Simulation summary

According to r²SCAN, the monoclinic BiHg8Cd7O16(010) surface in C2/m has a work function of 3.62 eV. According to r²SCAN, the hexagonal Zr2TaB6(10-13) surface in P6/mmm has a work function of 4.25 eV. According to r²SCAN, the orthorhombic ScTiP(210) surface in Pnma has a work function of 3.56 eV. According to PBEsol, the cubic MgRu2Sb(210) surface in Fm-3m has a work function of 4.07 eV. At the PBEsol level, the hexagonal Y3In(10-13) surface in P63/mmc shows a work function of 3.31 eV. According to r²SCAN, the orthorhombic ErPtSi(210) surface in Pnma has a work function of 3.90 eV. At the r²SCAN level, the orthorhombic Ti3IrN(011) surface in Cmcm shows a work function of 3.89 eV. At the RPBE level, the monoclinic TlBi(010) surface in P21/m shows a work function of 3.59 eV. According to r²SCAN, the trigonal Fe2Co3Ge(0001) surface in P-3m1 has a work function of 4.64 eV. At the PBEsol level, the (21-31) surface of BaAl5 in P6/mmm shows a work function of 3.58 eV. At the r²SCAN level, the (110) surface of W2FeB2 in Immm shows a work function of 4.61 eV. At the r²SCAN level, the (100) surface of Ca3YPt4 in I4/mmm shows a work function of 3.06 eV. At the RPBE level, the orthorhombic SrPd5Sn3(001) surface in Cmcm shows a work function of 3.23 eV. At the r²SCAN level, the cubic antiperovskite La3AlN(110) surface shows a work function of 2.14 eV. According to r²SCAN, the A15 Nb3Sn(100) surface has a work function of 3.87 eV. According to r²SCAN, the hexagonal Nb3Ge2(0001) surface in P63/mcm has a work function of 4.04 eV. At the r²SCAN level, the hexagonal Hf5Ge3B(21-30) surface in P63/mcm shows a work function of 4.38 eV. According to LDA, the (101) surface of orthorhombic PtSi in Pnma has a work function of 5.27 eV. When PtSi (Pnma) is measured, the work function is 5.4 eV (300 K). According to r2SCAN+D4, the rhombohedral Sb4Te3(10-17) surface in R-3m has a work function of 4.20 eV. At the r²SCAN level, the tetragonal BaSnP(110) surface in P4/nmm shows a work function of 3.35 eV. According to r²SCAN, the (101) surface of HfCoAs in Pnma (no spin) has a work function of 3.72 eV. According to r2SCAN+rVV10, the trigonal Sc9Al3O2(10-10) surface in P-3m1 has a work function of 3.48 eV. At the r²SCAN level, the monoclinic V3O5(001) surface in P2/c shows a work function of 4.77 eV. At the r²SCAN level, the orthorhombic Co5Ga6(011) surface in Immm shows a work function of 4.15 eV.